Computed values

Formula, Space group, Functional, Result
LaGaI₄, "C2/m, no. 12", r2SCAN+rVV10 shifted to the HSE06 gap, calculated energy difference ΔE (absorption onset minus band gap) 0.72 eV; direct absorption onset at α = 10 μm⁻¹ 3.31 eV; optical absorption coefficient for vertical transitions at a wavelength of 589 nm 0.00 per μm; ideal solar conversion efficiency of a 0.5 micron thick PV cell without phonon-assisted absorption 5.7 %
ordered Hf₀.₅Ti₀.₅SiO₄, "I4̄m2, no. 119", r2SCAN, conduction-band density-of-states effective mass 11 mₑ; effective DOS N_c (T = 300 K) 8.9e+20 cm⁻³; energy offset of the second conduction band from the first 0.48 eV; hole effective mass m_h* 2.3 mₑ; hole density-of-states effective mass 2.9 mₑ; effective density of states at the valence band edge at 300 K 1.2e+20 cm⁻³